First-principles data

formula; symmetry; functional; remark; result
Bi2Ta3S6; P63/mcm; r2SCAN meta-GGA; -; "avg. Bader charge (Bi) 0.52 e; avg. Bader charge (Ta) 1.71 e; avg. Bader charge (S) -1.03 e"
Y12Co6Sn; Im-3; r2SCAN meta-GGA; metallic, and in good metals electrons carry most of the heat; "B/G 1.58; longitudinal sound velocity 4.29 km/s; transverse acoustic velocity 2.51 km/s; v_m 2.79 km/s; Debye characteristic temperature 287 K; glass limit of κ_lat 0.62 W/m-K"
Sc5Si3; I4/mcm; r2SCAN meta-GGA; -; "elastic modulus c11 185 GPa; elastic modulus c12 28.8 GPa; elastic modulus c13 66.9 GPa; elastic modulus c33 110 GPa; elastic modulus c44 58.4 GPa; elastic modulus c66 51.5 GPa"
Y4Ni3Ge12; Pmm2; r2SCAN meta-GGA; -; "free-carrier plasma frequency 3.91 eV; v_F,rms 6.74 ×10⁵ m/s; λ × ρ_0 23.9 ×10⁻¹⁶ Ω m²; smallest intraband plasma frequency 1.49 eV; ħω_p (max) 4.92 eV; ρ_0λ along the best axis 14.8 ×10⁻¹⁶ Ω m²"
LiAcSi; P63/mmc; r2SCAN meta-GGA; -; "n(Ac 6d) per atom summed over filled states 2.1; occupied Ac 6d band centre relative to E_F -2.05 eV; n(Ac 5f) per atom summed over filled states 0.3; occupied Ac 5f band centre relative to E_F -2.02 eV; n(Si 3p) per atom summed over filled states 3.4; occupied Si 3p band centre relative to E_F -1.32 eV"
K2CaPuO6; Fm-3m; r2SCAN meta-GGA; -; "electric field gradient (EFG) V_zz at potassium nuclei 0.00 ×10²¹ V/m²; electric field gradient (EFG) V_zz at calcium nuclei 0.00 ×10²¹ V/m²; electric field gradient (EFG) V_zz at plutonium nuclei 0.00 ×10²¹ V/m²; electric field gradient (EFG) V_zz at oxygen nuclei 4.99 ×10²¹ V/m²; O-site field-gradient asymmetry parameter 0.00; O quadrupolar coupling magnitude 3.09 MHz"
C4H7N5O2; P21/c; r²SCAN+rVV10 shifted to the HSE06 gap; -; "direct optical absorption onset E_onset at 1 μm⁻¹ 5.03 eV; calculated absorption onset relative to the band gap 0.01 eV; direct optical absorption onset E_onset at 10 μm⁻¹ 5.04 eV; direct optical absorption coefficient α at λ = 589 nm 0.00 per μm; theoretical maximum power conversion efficiency of a 0.5 μm thick solar cell from direct absorption 0.0 %"
C7H5N3S2; P21/c; r²SCAN+rVV10; -; conduction-band effective mass 2.80 m0
Bi3O4Br; Pnna; r2SCAN meta-GGA; -; "n(Bi 6s) per atom summed over filled states 1.7; bismuth 6s band centre (filled states only, valence band top at zero) -8.11 eV; n(Bi 6p) per atom summed over filled states 1.4; bismuth 6p band centre (filled states only, valence band top at zero) -3.29 eV; n(O 2p) per atom summed over filled states 5.0; oxygen 2p band centre (filled states only, valence band top at zero) -2.37 eV"
Ti5MnSb2; I4/mcm; r2SCAN meta-GGA; -; "saturation magnetisation μ_0M_s 0.11 T; spin polarisation P(E_F) 23 %"
LaGaSe3; C2/m; r²SCAN+rVV10; -; bulk modulus B_0 55 GPa
(H3O)4(SO4)2·9H2O; Cm; r²SCAN+rVV10; -; calculated E_g 5.91 eV
CaTi2Ga4; I4/mmm; r2SCAN meta-GGA; -; "shear modulus of elasticity 52.3 GPa; Young modulus 131 GPa; Poisson's ratio (μ) 0.25; ρ 5.49 g/cc; bulk modulus of elasticity 87.9 GPa; elastic anisotropy index Aᵁ 0.38"
Li2Sc(HPO4)(PO4); P21; r2SCAN meta-GGA; -; "m_h* (6° from a) 4.4 m0; effective mass of holes in the b direction 15 m0; hole effective mass at 6° from the normal to the ab plane 23 m0"
SmTbY2N4; P2/m; r²SCAN shifted to the HSE06 gap; -; "long-wavelength refractive index 3.09; optical permittivity ε_opt 9.58; index of refraction at 589 nm 2.89; long-wavelength Δn 0.005; refractive-index anisotropy at 589 nm 0.008; direct optical absorption onset E_onset at 1 μm⁻¹ 1.16 eV"
RbTlRhCl6; P312; HSE06 hybrid DFT; -; size of the largest magnetic moment inside any thallium atomic sphere 0.27 Bohr magnetons